{"formula": "α-cristobalite SiO2(101) with a single-silanol surface concentration of 4.9 × 10¹⁴ cm⁻²", "case": "reaction Zn-O-H* + LaCp3 → Zn-O-La(C5H5)2* + CpH (next cycle's ligand exchange; following O-H* + ZnMe2 → O-ZnMe* + CH4 and then O-ZnMe* + H2O → O-Zn(OH)* + CH4; the grafted Zn is bonded to one O and one OH of the surface), cell area 1.63 nm²", "xc": "transition-state theory on r²SCAN+rVV10", "remark": "this method missed its lab check on barriers; other bonds change too; the products lie above the transition state", "log10 k for the surface reaction of the adsorbed reactant (k in s⁻¹, 100 °C)": 9.5, "log10 k for the surface reaction of the adsorbed reactant (k in s⁻¹, 200 °C)": 10.3, "log10 k for the surface reaction of the adsorbed reactant (k in s⁻¹, 300 °C)": 10.8, "log10 k for the surface reaction of the adsorbed reactant (k in s⁻¹, 400 °C)": 11.1}
{"formula": "N2H4* → 2 NH2* step on the Ir(111) surface at an EtCp precoverage of 1.2 per nm²", "case": "supercell area of 1.61 nm²", "xc": "harmonic transition-state theory on r²SCAN+rVV10//rev-vdW-DF2", "remark": "the same calculation in rev-vdW-DF2 missed its lab check on clean surfaces' barriers", "log10 of the forward rate constant in s⁻¹ at 200 °C": 8.5, "log10 of the forward rate constant in s⁻¹ at 300 °C": 9.1, "log10 of the forward rate constant in s⁻¹ at 400 °C": 9.6, "log10 of the reverse reaction rate per site in s⁻¹ at unit coverages and 300 °C": -0.6}